Simulation summary

According to r2SCAN meta-GGA, a substitutional C impurity at the N site in zinc titanium nitride (#122) (1 in 16) has a substitutional energy of 3.97 eV.

At the SCAN+rVV10 level, iridium monoboride(010) (#62) (7.6 Å film) (remark: doubtful: it includes the strain energy of another functional's geometry) shows a specific surface energy of 2.75 J/m^2.